{"formula": "La2Ag2O5", "sg": "Pbam", "xc": "DFT (r2SCAN)", "ρ [g/cc]": 7.48, "signed distance to the hull of all other phases (positive above) [meV atom⁻¹]": 158, "E_coh [eV atom⁻¹]": 5.10, "total density of states (TDOS) at E_F [per eV per atom]": 0.30}